Ba7Cr(BO3)6 (P-1)
functional: r2SCAN+U shifted to the HSE06 gap
n(0): 1.85
optical dielectric constant: 3.44
index of refraction n for 589 nm light: 2.03
static electronic birefringence: 0.159
birefringence at a wavelength of 589 nm: 0.618
direct absorption onset at α = 1 μm⁻¹: 1.87 eV

FeSe4O10 (No. 30)
functional: r2SCAN+U shifted to the HSE06 gap
n(0): 3.74
optical dielectric constant: 14.0
index of refraction n for 589 nm light: 1.63
static electronic birefringence: 1.949
birefringence at a wavelength of 589 nm: 0.887
direct absorption onset at α = 1 μm⁻¹: 0.54 eV

ordered Ge0.4375Si0.5625 (No. 1)
functional: r2SCAN shifted to the HSE06 gap
n(0): 3.50
optical dielectric constant: 12.2
index of refraction n for 589 nm light: 4.10
static electronic birefringence: 0.008
birefringence at a wavelength of 589 nm: 0.033
direct absorption onset at α = 1 μm⁻¹: 2.35 eV

C18H36I20N4 (No. 2)
functional: r2SCAN+rVV10 shifted to the HSE06 gap
n(0): 2.43
optical dielectric constant: 5.90
index of refraction n for 589 nm light: 3.14
static electronic birefringence: 0.422
birefringence at a wavelength of 589 nm: 1.185
direct absorption onset at α = 1 μm⁻¹: 1.77 eV

Na2Cu2Zr3S8 (No. 12)
functional: r2SCAN shifted to the HSE06 gap
n(0): 2.72
optical dielectric constant: 7.37
index of refraction n for 589 nm light: 3.09
static electronic birefringence: 0.381
birefringence at a wavelength of 589 nm: 0.557
direct absorption onset at α = 1 μm⁻¹: 1.69 eV

C22H28CoN2O10 (No. 2)
functional: r2SCAN+rVV10 shifted to the HSE06 gap
n(0): 1.71
optical dielectric constant: 2.91
index of refraction n for 589 nm light: 1.75
static electronic birefringence: 0.415
birefringence at a wavelength of 589 nm: 0.465
Abbe's number: 20

CoSn3(PO4)4 (No. 6)
functional: r2SCAN+U shifted to the HSE06 gap
n(0): 1.80
optical dielectric constant: 3.25
index of refraction n for 589 nm light: 1.85
static electronic birefringence: 0.020
birefringence at a wavelength of 589 nm: 0.040
direct absorption onset at α = 1 μm⁻¹: 2.90 eV

KTlMnBr4 (No. 11)
functional: r2SCAN+U+rVV10 shifted to the HSE06 gap
n(0): 1.87
optical dielectric constant: 3.50
index of refraction n for 589 nm light: 1.92
static electronic birefringence: 0.051
birefringence at a wavelength of 589 nm: 0.057
Abbe's number: 24

Sr3Ga8Ti3O20 (No. 2)
functional: r2SCAN+U shifted to the HSE06 gap
n(0): 1.89
optical dielectric constant: 3.58
index of refraction n for 589 nm light: 1.68
static electronic birefringence: 0.133
birefringence at a wavelength of 589 nm: 0.916
direct absorption onset at α = 1 μm⁻¹: 1.83 eV

Rb2Zn3PuF12 (No. 166)
functional: r2SCAN shifted to the HSE06 gap
n(0): 1.52
optical dielectric constant: 2.32
index of refraction n for 589 nm light: 1.54
static electronic birefringence: 0.021
birefringence at a wavelength of 589 nm: 0.022
Abbe's number: 54

NiZr2S4 (No. 8)
functional: r2SCAN shifted to the HSE06 gap
n(0): 3.69
optical dielectric constant: 13.6
index of refraction n for 589 nm light: 3.68
static electronic birefringence: 0.091
birefringence at a wavelength of 589 nm: 0.533
direct absorption onset at α = 1 μm⁻¹: 0.95 eV

CaZrCl6 (No. 12)
functional: r2SCAN+rVV10 shifted to the HSE06 gap
n(0): 1.83
optical dielectric constant: 3.35
index of refraction n for 589 nm light: 1.88
static electronic birefringence: 0.036
birefringence at a wavelength of 589 nm: 0.041
Abbe's number: 26

K2Sc2TiS6 (No. 12)
functional: r2SCAN shifted to the HSE06 gap
n(0): 2.44
optical dielectric constant: 5.94
index of refraction n for 589 nm light: 2.80
static electronic birefringence: 0.307
birefringence at a wavelength of 589 nm: 0.603
direct absorption onset at α = 1 μm⁻¹: 2.32 eV

C13H13FN2OS (No. 2)
functional: r2SCAN+rVV10 shifted to the HSE06 gap
n(0): 1.77
optical dielectric constant: 3.14
index of refraction n for 589 nm light: 1.84
static electronic birefringence: 0.295
birefringence at a wavelength of 589 nm: 0.384
Abbe's number: 13

Mg2AsPO7 (Cm)
functional: r2SCAN shifted to the HSE06 gap
n(0): 1.65
optical dielectric constant: 2.74
index of refraction n for 589 nm light: 1.67
static electronic birefringence: 0.005
birefringence at a wavelength of 589 nm: 0.005
Abbe's number: 71

Ca2ZrVO6 (No. 14)
functional: r2SCAN+U shifted to the HSE06 gap
n(0): 2.15
optical dielectric constant: 4.61
index of refraction n for 589 nm light: 2.25
static electronic birefringence: 0.060
birefringence at a wavelength of 589 nm: 0.071
direct absorption onset at α = 1 μm⁻¹: 2.74 eV